DFT results

Ta2Ti3NbMo10 (Amm2)
functional: r2SCAN+SOC
remark: doubtful: it includes the strain energy of another functional's geometry
enthalpy of mixing ΔH_mix from the I4/mmm end members TaNb2Mo5 and TaTi2Mo5: -5.417 meV/atom